First-principles data

With LAK on r2SCAN geometries, we obtain for a Zn atom (bonded to 4 O at 1.87 to 2.14 Å) in amorphous In-Ga-Zn-O (In:Ga:Zn = 1:3:6) (defect-free, quenched sample 7) (remark: such values missed their lab check; a learned potential made the glass) a ⁶⁷Zn C_Q of -30.3 MHz.

Calculations on a Zn atom (bonded to 4 O; 2.55 Å from the defect) at interstitial H (charge +1; as a hydroxyl; nearest metals Zn at 2.5 Å, Zn at 2.5 Å, Zn at 2.6 Å, Zn at 2.8 Å and Zn at 2.9 Å) in amorphous Ga-Zn-O with Ga:Zn = 1:5 with LAK on r2SCAN geometries (remark: such values missed their lab check; a learned potential made the glass; includes a lasting rearrangement of the glass) yield a ⁶⁷Zn C_Q of 27.1 MHz.

With HSE06 on r2SCAN geometries, we obtain for a Zn atom (bonded to 5 O; to 4 O without the defect; 2.50 Å from the defect) at an O vacancy holding two H (charge +2; as one H on metal and a hydroxyl; the missing O was bonded to 1 Ga and 3 Zn; nearest metals Zn at 1.8 Å, Zn at 1.9 Å, Ga at 2.2 Å, Zn at 2.9 Å and Ga at 3.3 Å) in amorphous In-Ga-Zn-O (In:Ga:Zn = 1:3:2) (remark: such values missed their lab check; a learned potential made the glass) a ⁶⁷Zn C_Q of -9.3 MHz.

Calculations on a Zn atom (bonded to 4 O; 2.43 Å from the defect) at an O vacancy (charge +2; the missing O was bonded to 2 In and 2 Zn; nearest metals In at 2.1 Å, Zn at 2.4 Å, In at 2.6 Å, Zn at 2.8 Å and Zn at 2.8 Å) in amorphous In-Ga-Zn-O (In:Ga:Zn = 5:1:3) with LAK on r2SCAN geometries (remark: such values missed their lab check; a learned potential made the glass; includes a lasting rearrangement of the glass) yield a ⁶⁷Zn C_Q of 29.9 MHz.

Calculations on a Zn atom (bonded to 4 O at 1.93 to 1.99 Å) in amorphous In-Ga-Zn-O (In:Ga:Zn = 5:1:6) (defect-free, quenched sample 6) with r2SCAN with semicore states (remark: such values missed their lab check; a learned potential made the glass) yield a ⁶⁷Zn C_Q of 26.8 MHz.

Calculations on a Zn atom (bonded to 4 O; 3.82 Å from the defect) at an O vacancy with one H 2.6 Å away (charge -1; as H on metal; the missing O was bonded to 2 In and 1 Zn; the metals nearest to the vacant site are Zn at 1.7 Å, In at 1.7 Å, In at 1.9 Å, In at 3.2 Å and Zn at 3.7 Å) in amorphous In-Zn-O with In:Zn = 1:2 with LAK on r2SCAN geometries (remark: such values missed their lab check; a learned potential made the glass; metals trap two of the electrons, and in HSE06 such forms are almost never as stable as charge +1) yield a ⁶⁷Zn C_Q of -20.8 MHz.

Calculations on a Zn atom (neighbours O at 1.85, 1.86, 2.06 and 2.41 Å; nearest metal In at 2.87 Å; 2.63 Å from the defect) at an O vacancy (charge +2; the missing O was bonded to 2 In and 2 Zn; nearest metals Zn at 2.2 Å, In at 2.5 Å, Zn at 2.6 Å, In at 2.7 Å and Zn at 3.6 Å) in amorphous In-Ga-Zn-O (In:Ga:Zn = 3:1:1) with r²SCAN (remark: such values missed their lab check; a learned potential made the glass; the sign means little, as η is near 1) yield a ⁶⁷Zn C_Q of -45.3 MHz and an EFG asymmetry parameter η of 0.97.

Calculations on a Zn atom (neighbours O at 1.87, 1.92, 1.94 and 2.46 Å; nearest metal Ga at 2.82 Å; 2.81 Å from the defect) at interstitial H (charge +1; as a hydroxyl; nearest metals Ga at 2.3 Å, Ga at 2.5 Å, Ga at 2.5 Å, Ga at 2.7 Å and Zn at 2.8 Å) in amorphous Ga-Zn-O with Ga:Zn = 2:1 with r²SCAN (remark: such values missed their lab check; a learned potential made the glass; includes a lasting rearrangement of the glass) yield a ⁶⁷Zn C_Q of 42.8 MHz and an EFG asymmetry parameter η of 0.56.

Calculations on a Zn atom (bonded to 4 O; 3.93 Å from the defect) at an O vacancy (charge 0; the missing O was bonded to 2 In and 2 Zn; nearest metals Zn at 1.4 Å, In at 1.8 Å, Zn at 1.9 Å, In at 2.5 Å and In at 3.5 Å) in amorphous In-Ga-Zn-O (In:Ga:Zn = 2:1:3) with LAK on r2SCAN geometries (remark: such values missed their lab check; a learned potential made the glass) yield a ⁶⁷Zn C_Q of -23.2 MHz.

Calculations on a Zn atom (bonded to 4 O; 3.81 Å from the defect) at an O vacancy holding one H (charge -1; as H on metal; the missing O was bonded to 1 In and 3 Zn; nearest metals Zn at 1.6 Å, Zn at 1.9 Å, In at 2.1 Å, Zn at 2.5 Å and Zn at 3.1 Å) in amorphous In-Zn oxide (In:Zn = 1:5) with r²SCAN (remark: such values missed their lab check; a learned potential made the glass; it may ionize in a larger cell; metals trap two of the electrons, and in HSE06 such forms are almost never as stable as charge +1) yield a ⁶⁷Zn C_Q of 26.6 MHz and an EFG asymmetry parameter η of 0.55.

With HSE06 on r2SCAN geometries, we obtain for a Zn atom (with a share of the trapped electrons; neighbours O at 1.95, 2.08 and 2.13 Å; nearest metal Ga at 2.40 Å; 1.39 Å from the defect) at an O vacancy (charge 0; the missing O was bonded to 2 Ga and 1 Zn; nearest metals Zn at 1.4 Å, Ga at 1.7 Å, Ga at 3.0 Å, Ga at 3.1 Å and Ga at 3.4 Å) in amorphous Ga-Zn-O with Ga:Zn = 1:1 (remark: such values missed their lab check; a learned potential made the glass; the sign means little, as η is near 1) a ⁶⁷Zn C_Q of -21.6 MHz and an EFG asymmetry parameter η of 0.97.

With r²SCAN, we obtain for a Zn atom (bonded to 5 O; 2.60 Å from the defect) at interstitial H (charge -1; as a hydroxyl; nearest metals Zn at 2.5 Å, Ga at 2.5 Å, Zn at 2.6 Å, Ga at 2.7 Å and Zn at 2.8 Å) in amorphous In-Ga-Zn oxide (In:Ga:Zn = 1:1:2) (remark: such values missed their lab check; a learned potential made the glass; metals trap two of the electrons, and in HSE06 such forms are almost never as stable as charge +1; includes a lasting rearrangement of the glass; the sign means little, as η is near 1) a ⁶⁷Zn C_Q of -23.2 MHz and an EFG asymmetry parameter η of 0.95.

Calculations on a Zn atom (bonded to 5 O; 3.23 Å from the defect) at an O vacancy (charge 0; the missing O was bonded to 1 In, 1 Ga and 1 Zn; nearest metals Ga at 1.6 Å, Zn at 1.8 Å, In at 2.5 Å, Zn at 3.2 Å and Ga at 3.3 Å) in amorphous In-Ga-Zn oxide (In:Ga:Zn = 1:2:1) with r²SCAN (remark: such values missed their lab check; a learned potential made the glass) yield a ⁶⁷Zn C_Q of 21.6 MHz and an EFG asymmetry parameter η of 0.55.

Calculations on a Zn atom (bonded to 4 O; 2.82 Å from the defect) at interstitial H (charge -1; as H on metal; nearest metals Zn at 1.7 Å, Ga at 1.7 Å, Zn at 2.8 Å, Ga at 3.1 Å and Ga at 3.1 Å) in amorphous Ga-Zn-O with Ga:Zn = 5:1 with r²SCAN (remark: such values missed their lab check; a learned potential made the glass; usually not the lowest form at this charge) yield a ⁶⁷Zn C_Q of -17.0 MHz and an EFG asymmetry parameter η of 0.70.

Calculations on a Zn atom (bonded to 4 O; 3.37 Å from the defect) at interstitial H (charge -1; as a hydroxyl; nearest metals Zn at 2.5 Å, Zn at 2.5 Å, Zn at 2.5 Å, Zn at 2.8 Å and Ga at 3.2 Å) in amorphous In-Ga-Zn oxide (In:Ga:Zn = 1:1:4) with r²SCAN (remark: such values missed their lab check; a learned potential made the glass; it may ionize in a larger cell; metals trap two of the electrons, and in HSE06 such forms are almost never as stable as charge +1; the sign means little, as η is near 1) yield a ⁶⁷Zn C_Q of -21.4 MHz and an EFG asymmetry parameter η of 0.97.

With r²SCAN, we obtain for a Zn atom (bonded to 3 O; to 4 O without the defect; 2.55 Å from the defect) at an O vacancy holding one H (charge +1; as H on metal; the missing O was bonded to 1 In, 1 Ga and 2 Zn; nearest metals Ga at 1.9 Å, Zn at 2.3 Å, In at 2.5 Å, Zn at 2.6 Å and Ga at 3.2 Å) in amorphous In-Ga-Zn oxide (In:Ga:Zn = 3:2:1) (remark: such values missed their lab check; a learned potential made the glass; includes a lasting rearrangement of the glass) a ⁶⁷Zn C_Q of 54.2 MHz and an EFG asymmetry parameter η of 0.22.

With HSE06 on r2SCAN geometries, we obtain for a Zn atom (bonded to 4 O; 2.37 Å from the defect) at interstitial H (charge +1; as a hydroxyl; nearest metals Zn at 2.4 Å, Ga at 2.4 Å, Zn at 2.5 Å, Zn at 2.7 Å and Ga at 2.9 Å) in amorphous Ga-Zn oxide (Ga:Zn = 1:2) (remark: such values missed their lab check; a learned potential made the glass) a ⁶⁷Zn C_Q of 6.9 MHz.

With HSE06 on r2SCAN geometries, we obtain for a Zn atom (bonded to 4 O; 2.25 Å from the defect) at an O vacancy holding two H (charge +2; as one H on metal and a hydroxyl; the missing O was bonded to 2 In and 2 Zn; nearest metals Zn at 1.9 Å, In at 2.1 Å, Zn at 2.6 Å, In at 3.0 Å and In at 3.6 Å) in amorphous In-Zn oxide (In:Zn = 1:1) (remark: such values missed their lab check; a learned potential made the glass) a ⁶⁷Zn C_Q of 15.8 MHz.

With r2SCAN with semicore states, we obtain for a Zn atom (bonded to 5 O at 1.94 to 2.23 Å) in amorphous In-Ga-Zn-O (In:Ga:Zn = 1:4:1) (defect-free, quenched sample 6) (remark: such values missed their lab check; a learned potential made the glass) a ⁶⁷Zn C_Q of 13.4 MHz.

Calculations on a Zn atom (bonded to 4 O; 3.30 Å from the defect) at an O vacancy holding two H (charge 0; as two H on metals; the missing O was bonded to 2 In and 2 Zn; nearest metals In at 2.0 Å, Zn at 2.0 Å, Zn at 2.2 Å, In at 2.7 Å and Ga at 3.3 Å) in a-InGaZnO4 model prepared by cooling at 3 K/ps with HSE06 on r2SCAN geometries (remark: such values missed their lab check; a learned potential made the glass) yield a ⁶⁷Zn C_Q of -18.0 MHz.

Calculations on a Zn atom (bonded to 4 O; 2.83 Å from the defect) at an O vacancy with one H 2.7 Å away (charge -1; as H on metal; the missing O was bonded to 3 In; the metals nearest to the vacant site are Ga at 1.6 Å, In at 2.1 Å, In at 2.1 Å, In at 2.2 Å and In at 3.9 Å) in amorphous In-Ga-Zn-O (In:Ga:Zn = 10:1:1) with LAK on r2SCAN geometries (remark: such values missed their lab check; a learned potential made the glass; it may ionize in a larger cell; metals trap two of the electrons, and in HSE06 such forms are almost never as stable as charge +1) yield a ⁶⁷Zn C_Q of 23.1 MHz.

Calculations on a Zn atom (bonded to 4 O; 3.72 Å from the defect) at an O vacancy holding one H (charge +1; as H on metal; the missing O was bonded to 3 In; nearest metals In at 1.9 Å, In at 2.0 Å, In at 2.1 Å, In at 3.6 Å and In at 3.7 Å) in amorphous In-Zn-O with In:Zn = 5:1 with LAK on r2SCAN geometries (remark: such values missed their lab check; a learned potential made the glass) yield a ⁶⁷Zn C_Q of 18.8 MHz.

Calculations on a Zn atom (bonded to 4 O; 2.77 Å from the defect) at interstitial H (charge +1; as a hydroxyl; nearest metals Zn at 2.3 Å, Zn at 2.5 Å, Zn at 2.5 Å, Zn at 2.5 Å and In at 2.6 Å) in amorphous In-Zn oxide (In:Zn = 1:3) with HSE06 on r2SCAN geometries (remark: such values missed their lab check; a learned potential made the glass) yield a ⁶⁷Zn C_Q of 5.4 MHz.

Calculations on a Zn atom (bonded to 4 O; 3.94 Å from the defect) at interstitial H (charge -1; as a hydroxyl; nearest metals Zn at 2.3 Å, Zn at 2.4 Å, Zn at 2.7 Å, In at 2.7 Å and In at 3.0 Å) in amorphous In-Zn oxide (In:Zn = 2:1) with LAK on r2SCAN geometries (remark: such values missed their lab check; a learned potential made the glass; it may ionize in a larger cell; metals trap two of the electrons, and in HSE06 such forms are almost never as stable as charge +1) yield a ⁶⁷Zn C_Q of 23.4 MHz.

Calculations on a Zn atom (bonded to 4 O; 3.35 Å from the defect) at an O vacancy holding two H (charge 0; as two H on metals; the missing O was bonded to 2 In and 1 Zn; nearest metals Zn at 2.0 Å, In at 2.1 Å, Zn at 2.9 Å, In at 3.1 Å and Zn at 3.4 Å) in amorphous In-Ga-Zn-O (In:Ga:Zn = 2:1:2) with r²SCAN (remark: such values missed their lab check; a learned potential made the glass; includes a lasting rearrangement of the glass; the sign means little, as η is near 1) yield a ⁶⁷Zn C_Q of -15.0 MHz and an EFG asymmetry parameter η of 0.93.